Computed values

Q: What does r2SCAN give for Sr2CoIrO6 (I4/m)?
A: The largest atomic magnetic moment is 2.80 μB, the magnetisation μ0M is 0.58 T and the absolute spin polarisation at the Fermi level is 100 %.

Task: estimate the r2SCAN+rVV10 result for Cr3SBr7 (P3m1).
Answer: largest atomic magnetic moment 2.79 μB, magnetisation μ0M 0.39 T and E(lowest non-FM order) − E(FM) 1 meV per magnetic atom

Task: estimate the r2SCAN+U result for MnTiO4 (Pmn2_1).
Answer: largest atomic magnetic moment 2.58 μB, magnetisation μ0M 0.00 T and E(lowest non-FM order) − E(FM) -16 meV per magnetic atom

Task: estimate the r2SCAN+U result for Li2FeBO4 (Pc).
Answer: largest atomic magnetic moment 3.77 μB, magnetisation μ0M 0.00 T and E(lowest non-FM order) − E(FM) -7 meV per magnetic atom